{"compound": "Ag₄VO₄Cl", "space_group": "I4̄, No. 82", "method": "r2SCAN+rVV10", "mass per unit volume [g/cc]": 6.04, "E_hull (compound itself excluded from the hull) [meV atom⁻¹]": 36, "E_coh per atom [eV/atom]": 4.15}